Calculated properties

r2SCAN gives Mg₆Ag₅Tl in Cmmm, #65 a volume per atom of 18.8 Å³/atom.

r2SCAN gives Ta₄Ga₂C in Pbam, #55 a net magnetization of 0.00 μB/atom.

r2SCAN's bands with HSE06's correction to the gap (with spin-orbit coupling) gives KGaSb4 in Pnma (temperature: 600, carriers: electrons, doping: 19) a calculated band gap in the presence of spin-orbit coupling of 0.69 eV.

Boltzmann equation in r2SCAN+rVV10, with Rb's mass set to 133 predicts that RbLiZnS₂ in I4̄m2, #119 (temperature: 300, grain: 50, mass of: Rb, mass: 133.0) has a coherence fraction κC/(κP + κC) at room temperature from r2SCAN BTE calculations with one element's mass modified of 1.82 %, a four-phonon contribution to the total scattering rate of heat-carrying phonons at room temperature with one element's mass modified (BTE, r2SCAN) of 16.2 %, a phonon mean free path at 50% cumulative lattice thermal conductivity at room temperature (BTE, r2SCAN, one element's mass changed) of 39.4 nm, a lattice thermal conductivity along the a axis at room temperature from the Boltzmann transport equation in r2SCAN with the atomic mass of one element changed of 3.87 W m⁻¹ K⁻¹, a b-axis lattice thermal conductivity at room temperature (BTE, r2SCAN) with the atomic mass of one element changed of 3.87 W m⁻¹ K⁻¹ and a phonon thermal conductivity in the c direction at room temperature from the BTE with r2SCAN force constants and one element assigned a different mass of 2.24 W m⁻¹ K⁻¹.